DFT results

Task: estimate the scalar-relativistic r2SCAN result for a pair of neutral Ne and Ru atoms in vacuum (most stable electronic state found within the spin-unrestricted approach).
Answer: difference between the numbers of majority- and minority-spin electrons at 0.2 Å 2, difference between the numbers of majority- and minority-spin electrons at 0.25 Å 2, difference between the numbers of majority- and minority-spin electrons at 0.3 Å 2, difference between the numbers of majority- and minority-spin electrons at 0.35 Å 2, difference between the numbers of majority- and minority-spin electrons at 0.4 Å 2 and difference between the numbers of majority- and minority-spin electrons at 0.45 Å 2